crystal & symmetry & case & functional & remark & result & experimental value \\
\hline
B2 YZn & - & at 2 GPa & PBE+SOC & - & density of states within about 0.2 eV of the Fermi level 1.125 states/eV per atom; mean Fermi velocity 2.975 10⁵ m/s & - \\
L12 LaPb3 & Pm-3m & -1% biaxial strain in the (001) plane & PBEsol & - & density of states within about 0.2 eV of the Fermi level 0.654 states/eV per atom; energy relative to the unstrained cell 1.077 meV/atom; mean in-plane stress, positive in tension -0.564 GPa & - \\
HfTa2TiSi4 & R3m & - & rSCAN & - & density of states within about 0.2 eV of the Fermi level 0.525 states/eV per atom & - \\
NiAs-type molybdenum mononitride & - & -4.5% uniaxial strain along [1-100] & PBEsol & - & density of states within about 0.2 eV of the Fermi level 0.501 states/eV per atom; mean Fermi velocity 6.590 10⁵ m/s & - \\
MnZn & Pm-3m & on the lattice of AgZn & revPBE & - & density of states within about 0.2 eV of the Fermi level 0.675 states/eV per atom; mean Fermi velocity 4.717 10⁵ m/s; spin polarisation near the Fermi level -50.25 %; largest spin moment on one atom 3.834 μB & unstrained Mn0.50Zn0.50 (alloy, β1, CsCl type, Pm-3m): ordered moment 3.4 μB (for Mn, canted, total Mn moment, neutron diffraction) \\
molybdenum ditelluride & - & 2D sheet, -0.75% uniaxial strain in its plane, at right angles to a shortest lattice vector & PBEsol & doubtful & density of states within about 0.2 eV of the Fermi level 0.205 states/eV per atom & - \\
Ag3Cu3Bi2 & Pmm2 & +1.5% biaxial strain in the (001) plane & vdW-DF-cx & - & density of states within about 0.2 eV of the Fermi level 0.362 states/eV per atom; energy relative to the unstrained cell 1.645 meV/atom; mean in-plane stress, positive in tension 1.373 GPa & - \\
Ba3Ca3GaBiO2 & P-4m2 & - & revPBE+D3(BJ) & doubtful & density of states within about 0.2 eV of the Fermi level 0.199 states/eV per atom & - \\